DFT (r2SCAN) gives an O atom (bonded to 2 In and 1 Zn; 3.18 Å from the defect) at interstitial H (charge +1; as a hydroxyl; nearest metals Zn at 2.3 Å, Ga at 2.5 Å, In at 2.6 Å, Zn at 2.8 Å and In at 2.9 Å) in underdense amorphous InGaZnO4 of density 5.53 g/cm³ (remark: such values missed their lab check; a learned potential made the glass) a quadrupole coupling C_Q of ¹⁷O of 4.66 MHz and a field-gradient asymmetry η of 0.83. rev-vdW-DF2 predicts that a parallel SnSe2 (top)/HfSe2 (bottom) bilayer along the AbC AbC → AbC BcA sliding path (stacking notation starts at the bottom, capitals mark anions, common in-plane lattice imposed on the layers) (remark: not checked against measurements; sensitive to the choice of valence shells) has an interlayer binding energy (in AbC AbC stacking) of 18.86 meV/Å², a sliding barrier (out of AbC AbC stacking) of 26.55 meV per unit cell, a sliding barrier per area (out of AbC AbC stacking) of 2.142 meV/Å², a sliding barrier (out of AbC BcA stacking) of 6.28 meV per unit cell and a peak interlayer shear stress (out of AbC AbC stacking) of 405 MPa. DFT-PBEsol gives substitutional Cl on the Ni sublattice at the Σ5 (210)/[001] STGB in fluorite NiSi2 (1.30 nm² per solute atom) (remark: not checked against measurements; the solute relaxes over 1 Å off that site) a segregation energy from a substitutional site in bulk NiSi2 (negative if bound) (most stable site) of -3.14 eV. PBE0-D3(BJ)/SMD//B3LYP-D4 gives CH3C(O)OOH + GeH2(OH)(SiH3) → CH3COOH + GeH(OH)2(SiH3) (in water) (undissociated species, c = 1 mol/L, pure H2O as implicit solvent only) (remark: checked against only a few measurements) a Gibbs energy of reaction at 25 °C of -370.8 kJ/mol. PBEsol ΔSCF on r2SCAN+rVV10 geometries gives a Cl atom (in Cl3MoO; bonded to Mo, and to Hf of the surface; Cl-Mo 2.56 Å, Cl-surface Hf 2.62 Å) of the adsorbed product of the step O-H* + MoOCl4 → O-MoOCl3* + HCl on hydroxylated monoclinic HfO2(-111), with 2.3 terminal OH and 2.3 bridging OH per nm² (coverage 0.76 per nm²) (remark: its lab check passed, but had no case like this; the product may have lower forms) a core-level Cl 2p3/2 binding energy (from the vacuum level of the adsorbate-free surface, calibrated to one measured line) of 203.57 eV. r2SCAN-D4//ωB97X-D3(BJ) predicts that the gas-phase dissociative ionization e⁻ + WO2Me → WO2⁺ + CH3 + 2 e⁻ (remark: not checked against measurements) has a thermochemical threshold energy at 0 K of 12.03 eV. HSE06 ΔSCF on r2SCAN+rVV10 geometries predicts that a C atom (bonded to N and 2 C; one of 2 alike) of intact adsorbed benzotriazole on bare Si(100), with buckled dimers (p(2×2)) (coverage 0.85 per nm²) (remark: its lab check passed, but had no case like this; less sure, as electrons probably drifted into a level that the hole pulls down) has a core-level C 1s binding energy (from the vacuum level of the adsorbate-free surface, calibrated to one measured line) of 291.15 eV. hybrid DFT (HSE06) gives N_{Al} in aluminium nitride (AlN) (net magnetization 0 μB (q = 0), 1 μB (q = -1), metastable geometry for q = -1) (remark: a lower electronic state was found; such energies were too low in their lab check) a vertical emission energy if radiative (electron capture at charge 0) of 0.13 eV, a vertical photoionization energy (electron release from charge -1) of 3.89 eV, a vertical emission energy if radiative (hole capture at charge -1) of 1.70 eV and a vertical photoionization energy (hole release from charge 0) of 5.47 eV. HSE06 (partly with r2SCAN force constants) + T-matrix and Boltzmann transport gives Nb_{C} in 4H-carborundum [P63mc] (4H, C(k) site, charge state +2, 1 unpaired electron, off-center Nb, free-carrier scattering neglected, defect concentration 1×10²⁰ cm⁻³, directionally averaged) (remark: the same calculation in r2SCAN missed its lab check on dopants that give free carriers; the defect's scattering is probably a little low; leaves out scattering by the defect's spin or reorientation; from a small supercell, whose images affect the defect strongly) a lattice thermal conductivity at 200 K of 226 W/(m K), a lattice thermal conductivity at 400 K of 106 W/(m K) and a lattice thermal conductivity at 600 K of 75.4 W/(m K). hybrid DFT (HSE06) predicts that a single N-for-O substitution in an amorphous oxide with cation composition In:Ga:Zn = 1:4:1 (O site originally coordinated by two Ga at 1.82 and 1.83 Å and one Zn at 2.02 Å) (remark: a learned potential made the glass; not checked against measurements, and a related check on crystals missed; a single hole may be bound too weakly; one site in one model; includes a lasting rearrangement of the glass) has a transition level below conduction band (+1/0) of 1.28 eV and a transition level above valence band (+1/0) of 1.71 eV. r2SCAN with HSE06 band edges predicts that Cl_{O} in hafnium(IV) silicate (HfSiO4) [I41/amd] (remark: this method missed its lab check on levels) has a zero phonon line (hole capture at charge -1) of 4.77 eV, a relaxation energy (hole capture at charge -1) of 1.65 eV, a mean phonon energy (hole capture at charge -1) of 82 meV, a lower bound on the Huang Rhys factor (hole capture at charge -1) of 20.0, a classical barrier to nonradiative capture (hole capture at charge -1) of 1.48 eV and an emission width at 300 K (hole capture at charge -1) of 0.90 eV. LAK on r2SCAN geometries gives an O atom (bonded to 1 Ga and 2 Zn at 1.80 to 1.91 Å) in amorphous oxide with a metal composition of In:Ga:Zn = 1:3:6 (melt-quench model no. 3, without defects) (remark: such values missed their lab check; a learned potential made the glass) a quadrupole coupling C_Q of ¹⁷O of 3.55 MHz. HSE06 on r2SCAN geometries gives an O atom (bonded to 3 Ga at 1.83 to 2.02 Å) in amorphous Ga2O3 (defect-free, quenched sample 2) (remark: such values missed their lab check; a learned potential made the glass) a quadrupole coupling C_Q of ¹⁷O of 6.00 MHz. rev-vdW-DF2 predicts that the O-on-S substitutional defect in suspended monolayer 2H-MoS2 subjected to 4% equibiaxial tension (remark: a lower bound, as the guest's own compounds aren't counted; not checked against measurements) has a formation energy when neutral (Mo-rich, with O from O2 gas) of -2.16 eV and a formation energy when neutral (S-rich, with O from O2 gas) of -0.89 eV. optB88-vdW//r2SCAN+rVV10 gives the reaction RuCpEt(CO)2 → Ru(C5H5)Et(CO)* + CO (RuCpEt(CO)2 = dicarbonyl(cyclopentadienyl)(ethyl)ruthenium) on non-crystalline Ta2O5 with 4.7 surface OH groups per square nanometer (simulation cell cross-section 1.27 nm²) (remark: not checked against measurements; one patch of a glass that a learned potential made; the slab has a lower form) a reaction energy (from the separated reactants to the adsorbed products) of 0.66 eV, a reaction energy (from the separated reactants to the separated products) of 0.92 eV and a desorption energy of the gaseous product of 0.26 eV. r2SCAN+rVV10 gives Ta(NMe2)5 adsorbed on dried amorphous SiO2, with strained, exposed Si and 1.4 free OH per nm² (coverage 0.69 per nm², intact) (remark: one small patch, and a learned potential made the glass; the surface is metastable, as it has a lower form; at best metastable, as a reacted form is lower in r2SCAN+rVV10) a net Bader charge on the adsorbate of 0.06 e and a vacuum level shift on adsorption of -1.71 eV. PBE0-D3(BJ)//ωB97X-D3(BJ) predicts that the gas-phase dissociation Mo(MeCp)(CO)2(NO) → Mo(MeCp)(CO)2 + NO (remark: not checked against measurements) has a bond dissociation energy at 0 K of 3.46 eV. ωB97X-D3(BJ) gives gaseous LaCl3(SMe2)⁺ (doublet, cation of: trichloro(dimethyl sulfide)lanthanum) a zero-point energy of 2.191 eV. DFT (r2SCAN) gives the Σ75 (7-51)[11-2] symmetric tilt grain boundary in fluorite CoSi2 (remark: may include another fault beside the boundary; a lower structure may exist; may depend on the cell's size) a radius of the largest interstitial hole, to the nearest nucleus of 2.47 Å. r2SCAN+rVV10 gives Cl2 on unpassivated, bare Ti(0001) (coverage 0.84 per nm², reacted: split into 2 × Cl (on Ti), 1 Cl-Cl bond opened) (remark: the slab's magnetism is unchecked; the slab's magnetism is probably much exaggerated) a shortest bond from adsorbate Cl to surface Ti of 2.46 Å. ωB97X-D3(BJ) predicts that the gas-phase abstraction GeH4 + CH3 → GeH3 + CH4 has a Ge-H distance (reacting bond in the first reactant) of 1.53 Å, a Ge-H Mayer bond order (reacting bond in the first reactant) of 0.96 and a Hirshfeld charge on the Ge in the first reactant of 0.24 e. r2SCAN-D4//ωB97X-D3(BJ) gives gaseous TaCl3I (name: trichloroiodotantalum) (remark: not checked against measurements) a vertical ionization energy of 7.15 eV, an adiabatic ionization energy of 6.87 eV and an adiabatic electron affinity of 1.91 eV. DFT (r2SCAN) predicts that an O atom (bonded to 3 In and 1 Ga; 3.96 Å from the defect) at interstitial H (charge +1; as a hydroxyl; nearest metals Ga at 2.6 Å, In at 2.6 Å, In at 2.6 Å, In at 3.0 Å and Zn at 3.2 Å) in amorphous oxide with a metal composition of In:Ga:Zn = 3:1:1 (remark: such values missed their lab check; a learned potential made the glass; the sign means little, as η is near 1) has a quadrupole coupling C_Q of ¹⁷O of -2.67 MHz and a field-gradient asymmetry η of 0.94. scalar-relativistic ωB97M-V predicts that a free pair of neutral neon and chlorine atoms (lowest-energy state found, separate α and β spatial orbitals) (remark: unlike r2SCAN's) has a net number of unpaired spins (0.15 Å apart) of 1 and a net number of unpaired spins (0.2 Å apart) of 1. RPBE//rev-vdW-DF2 predicts that Ru(CH2C(CH)CH2)(C6H6) adsorbed on Ru(0001) precovered with 12.6 O per nm² (cell cross-section 1.59 nm^2) (remark: the same calculation in rev-vdW-DF2 missed its lab check on clean surfaces) has a formation energy (against Ru(s), CH4(g) and H2(g)) of 15.71 eV and a change in adsorption energy from the clean surface (positive if weaker) of 3.77 eV. LAK on r2SCAN geometries gives an In atom (bonded to 6 O; 3.42 Å from the defect) at interstitial H (charge -1; as H on metal; nearest metals Ga at 1.6 Å, In at 2.2 Å, Zn at 3.2 Å, Zn at 3.3 Å and Zn at 3.3 Å) in amorphous In-Ga-Zn oxide (In:Ga:Zn = 3:1:2) (remark: such values missed their lab check, which had only other elements; a learned potential made the glass; usually not the lowest form at this charge) a quadrupole coupling C_Q of ¹¹⁵In of -179 MHz. scalar-relativistic LDA gives a free pair of neutral lutetium and bismuth atoms (lowest-energy state found, separate α and β spatial orbitals) (remark: unlike r2SCAN's) a net number of unpaired spins (1.4 Å apart) of 0.00. DFT-PBEsol gives wurtzite GaN with Zn on 16.7% of the cation sites and Si on 16.7% of the cation sites ((0001) film at -2% biaxial strain, one quasi-random Ga32Zn8Si8N48 cell) (remark: not checked against measurements) a longitudinal sound speed along c at open circuit of 8.43 km/s. ωB97X-D3(BJ) gives gaseous AlCl2(dmae)⁺ (doublet, cation of: dichloro(2-dimethylaminoethoxo)aluminium) a zero-point energy of 4.053 eV. r2SCAN-D4//ωB97X-D3(BJ) predicts that the gas-phase reaction CH3CH2OH + SiH(NH2)3 → H2 + Si(NH2)3(OCH2CH3) (second reactant: a molecular model of a hydride on nitride; surface modeled: silicon nitride) (remark: not checked against measurements) has an activation enthalpy at 298 K (from separated reactants, singlet path) of 87.8 kJ/mol. transition-state theory on optB88-vdW//r2SCAN+rVV10 predicts that the reaction Hf(OtBu)4 → Hf(OtBu)3* + OtBu* (Hf(OtBu)4 = tetrakis(tert-butoxo)hafnium) at a full inhibitor layer of butanethiol (bound by BuSH → C4H9* + S* + ½ H2; 2.7 per nm²), less one molecule per cell, on bare W(110) (1.48 nm² cell, gas at 10 Pa) (remark: not checked against measurements; from a constrained structure, not a true saddle; the inhibitors move aside, over an unknown barrier; the product can fall back, so it assumes a further step that takes 1 s; with estimated vibrations) has a log10 of the net rate per site in s⁻¹, ignoring competing reactions (150 °C) of -13.7, a log10 of the net rate per site in s⁻¹, ignoring competing reactions (250 °C) of -14.9 and a log10 of the net rate per site in s⁻¹, ignoring competing reactions (350 °C) of -15.9. r2SCAN+rVV10 predicts that (2,4-dimethylpentadienyl)(ethylcyclopentadienyl)ruthenium adsorbed on bare TiN(100) (adsorbed without dissociation, 0.86/nm²) has a shortest bond from adsorbate C to surface Ti of 3.00 Å and a largest change in Ru-C bond length on adsorption of 0.017 Å.